Calculations on monoclinic KLi2O3PS (Cm) with DFT (r2SCAN) yield an average nearest-neighbor distance at the 3-coordinate Li site of 2.178 angstrom.